B33 HfPt(010) surface (Cmcm, orthorhombic) | r2SCAN | surface formation energy 1.85 J m⁻²
Mg2GaPN4 (Pc), (230) surface | r2SCAN (remark: may be polar) | surface formation energy 1.79 J m⁻²
Ca3TlN (Pm-3m), (111) surface | r2SCAN | surface formation energy 0.93 J m⁻²
ordered CdTe$_{0.2}$S$_{0.8}$(211) surface (I$\bar{4}$, tetragonal) | r2SCAN+rVV10 | surface formation energy 0.67 J m⁻²
Ca2CoSi2O7 (P-421m), (111) surface | r2SCAN | surface formation energy 1.07 J m⁻²
Zr$_{4}$Re$_{2}$N(311) surface (Fd$\bar{3}$m, cubic) | r2SCAN | surface formation energy 2.33 J m⁻²
inverse perovskite Sc$_{3}$AlN(310) surface | r2SCAN+rVV10 | surface formation energy 2.02 J m⁻²
Cu2HgS2SnTe2 (Fmm2), (001) surface | r2SCAN+rVV10 | surface formation energy 0.44 J m⁻²
Zn$_{3}$BeO$_{4}$(103) surface (I$\bar{4}$2m, tetragonal) | r2SCAN | surface formation energy 1.48 J m⁻²
SnXe$_{7}$I$_{8}$F$_{56}$(130) surface (C2/m, monoclinic) | r2SCAN+rVV10 (remark: perhaps lowered by a distortion) | surface formation energy 0.14 J m⁻²
AuSi(110) surface (Cmcm, orthorhombic) | r2SCAN | surface formation energy 0.65 J m⁻²
luzonite-type In$_{0.75}$Ga$_{0.25}$As(310) surface (P$\bar{4}$3m, cubic) | r2SCAN+rVV10 | surface formation energy 0.95 J m⁻²